Ag6Al (space group R-3), (0001) surface plane, 4.7 Å thick film | r²SCAN (remark: doubtful) | density of states within about 0.2 eV of the Fermi level 0.304 states/eV per atom
Ga4NPAs2 (space group I-42m) | HSE06 | calculated band gap 1.00 eV
HfS2 (space group R-3m), ultrathin sheet, 1L | LDA | hole mass (harmonic mean over directions) 0.224 m_e
LaZrPd2Sb2 (space group P-3m1) | PBEsol | volume 21.8 Å³ per atom